{"formula": "Cs2Pt2NiSe4", "sg": "Fmmm", "xc": "HSE12s", "theoretical Eg^dir [eV]": 2.401}
{"formula": "tetragonal intermetallic Sc3NiZn2", "sg": "P4/mmm", "case": "(110) surface, 9.1 Å film", "xc": "SevenNet-l3i5 (machine-learned potential)", "surface energy σ [J/m^2]": 0.85}
{"formula": "hexagonal GeNi3Si2Ti3", "sg": "P-62m", "case": "(10-10) surface, 10.5 Å film", "xc": "HSEsol", "density of electronic states g(E) within roughly 0.2 eV on either side of the Fermi level [states/eV per atom]": 0.341}
{"formula": "rhombohedral rubidium potassium beryllium arsenide Rb2K2BeAs2", "sg": "R-3m", "case": "(11-20) surface, 5.7 Å film", "xc": "HSE", "surface energy σ [J/m^2]": 0.22}
{"formula": "trigonal tantalum disilicide (TaSi2)", "sg": "P3_112", "case": "Sb dopant on a Ta site, 1 in 9", "xc": "r²SCAN", "cell parameter a [Å]": 4.802, "unit-cell parameter c [Å]": 6.677, "average bond length at the dopant site (10 nearest neighbors) [Å]": 2.831, "per-atom volume change ΔV/V0 [%]": 3.066}
{"formula": "Ti6CuGa2", "sg": "P-62m", "case": "neutral Ga vacancy, 27-atom cell, from the pure elements", "xc": "GGA-PBEsol", "E_f [eV]": 2.80}
{"formula": "tetragonal As5Ga8Sb3", "sg": "P-4", "xc": "r²SCAN", "cell parameter a [Å]": 5.852, "unit-cell parameter c [Å]": 11.64}
{"formula": "orthorhombic intermetallic FeAl6", "sg": "Cmcm", "case": "Ni dopant on a Fe site, 1 in 4", "xc": "r²SCAN", "substitutional energy [eV]": -0.09}
{"formula": "monoclinic MgS5SeZn5", "sg": "Cm", "case": "neutral Zn-site vacancy (site 1 of 5), 36-atom cell, from the pure elements", "xc": "GGA-PBEsol", "remark": "doubtful", "E_f [eV]": 3.80}
{"formula": "monoclinic Ge5Te6", "sg": "C2/m", "case": "neutral Ge-site vacancy (site 1 of 3), 33-atom cell, Ge-rich", "xc": "r2SCAN+rVV10", "remark": "doubtful: it includes the strain energy of another functional's geometry", "E_f [eV]": 0.95}
{"formula": "Ag2MnF6", "sg": "C2/m", "case": "O substituting for F (site 2 of 2), 5.56% O", "xc": "optPBE-vdW", "cell spin magnetic moment [Bohr magnetons]": 8.001, "maximum local spin moment [Bohr magnetons]": 2.732}
{"formula": "LaGaTeS", "sg": "Pm", "xc": "GGA-PBEsol", "incompressibility [GPa]": 55}
{"formula": "Hf3Ti2S10", "case": "Se substituting for S (site 3 of 5) in a sheet, 1 in 20", "xc": "r²SCAN", "cell parameter a [Å]": 3.580, "unit-cell parameter b [Å]": 15.54, "out-of-plane distance between the outermost atoms [Å]": 3.015, "average bond length at the dopant site (3 nearest neighbors) [Å]": 2.571, "change in the in-plane area per atom [%]": 0.418}
{"formula": "orthorhombic CdN2Si", "sg": "Pna2_1", "case": "C dopant on a N site (site 2 of 2), 1 in 16", "xc": "MACE-MPA-0 (machine-learned potential)", "substitutional energy [eV]": 2.40}
{"formula": "tetragonal AsCu4Sb3Sr2", "sg": "P-4m2", "case": "neutral As antisite on the Sb site (4-fold site), 30-atom cell", "xc": "r²SCAN", "average outward breathing displacement of the defect's nearest neighbours [Å]": -0.132, "largest displacement of a host atom [Å]": 0.133}
{"formula": "monoclinic As3K4PSi2", "sg": "Cm", "xc": "vdW-DF3-opt1", "K2SiP2–K2SiAs2 mixing energy (Ibam endmembers as reference) [meV/atom]": 1.457}